Calculated properties

calcium chlorite in C2/m by r2SCAN, of the electrons alone → double refraction 0.294, refractive index (RI) 1.657
HgUO3 in Pm-3m by r2SCAN+D4 → ΔE_f -2.4 eV atom⁻¹
Sr3SnCl8 in I4/mmm by r2SCAN+rVV10 → ΔE_f -2.5 eV atom⁻¹
mercurous molybdate in Pnna, no spin by r2SCAN+rVV10 → ΔE_f -1.3 eV atom⁻¹
Zn3SbBr3 in Pmm2 by hybrid DFT (HSE06) → computed min. direct gap 1.49 eV
Rb2KCoF6 in Immm by r2SCAN+U → ρ 3.71 g/cm³
LiMgCd2 in Fm-3m by DFT (r2SCAN) → V/N 20 A^3/atom
Cs3LaI4Br2 in P-4 by DFT (r2SCAN) → r2SCAN-calculated ε_inf 3.26
TiMoRe2 in Fm-3m by r2SCAN, at 300 K with vibrations → phonon-corrected volume V at 300 K from the r2SCAN meta-GGA 15.14 A^3/atom
HfZrCu in P4/nmm by DFT (r2SCAN) → V/N 19 A^3/atom
Mg2ZnF6 in P321, temperature: 300 by Boltzmann equation in r2SCAN → isotropic average of the lattice thermal conductivity at 300 K at the r2SCAN level 5.33 W/mK, κ_lat along the lowest-conductivity axis (T = 300 K, BTE, r²SCAN) 5.26 W/mK, κ_L,max/κ_L,min at 300 K (r2SCAN, BTE) 1.02, mode-averaged phonon linewidth normalized by frequency at 300 K with the r2SCAN meta-GGA 1.8 %, Wigner coherence term as a fraction of the total lattice thermal conductivity at 300 K (r2SCAN, Boltzmann transport) 17 %
CdCl2-type nickel(II) iodide by r2SCAN+rVV10 → conduction-band density of states effective mass 5.91 m0, effective electron mass m_n* in the direction of lowest mass 1.18 m0, largest principal value of the conduction-band effective mass tensor 13.99 m0, splitting between the lowest and next conduction bands at the conduction band minimum 0.45 eV, valence-band DOS effective mass 3.97 m0, minimum eigenvalue of the hole effective-mass tensor 1.12 m0
KNaZnPb in P21/m by r2SCAN+rVV10 → V/N 31 A^3/atom
Li4MnZr2Cl12 in Cmmm by r2SCAN+rVV10 → ΔE_f -2.1 eV atom⁻¹
KSrCu2P2 in P-3m1 by DFT (r2SCAN) → ΔE_f -0.7 eV atom⁻¹
TlGe3TeBr5 in P3m1 by optB86b-vdW → ΔE_f -0.5 eV atom⁻¹
NbOI2 in C2 by r2SCAN+rVV10 → effective mass of electrons 0.87 m0
CsBa2LuS4 in Cmmm by r2SCAN+rVV10 → net spin moment 0.0 μB/atom
ThHfSn in I4/mmm by DFT-PBE → computed electronic band gap 0.0 eV
ordered Ba0.5Sr0.5TiO3 in R3m by DFT (r2SCAN) → ΔE_f -3.4 eV atom⁻¹
ZnGa2As3H3Se in Cmc21 by DFT (r2SCAN) → V/N 19 A^3/atom
CdBrCl in Pnma by r2SCAN+D4 → ΔE_f -1.2 eV atom⁻¹
Cs2NaSbF6 in Fm-3m by hybrid DFT (HSE06) → computed min. direct gap 5.68 eV
Pb3MgO4 in P63/m by DFT (r2SCAN) → computed min. direct gap 2.84 eV